r²SCAN+rVV10 run on PaHCl2 [P63/mmc, #194] finished: permittivity at 633 nm (ε1) = 1.8, permittivity at 633 nm (ε2) = 1.3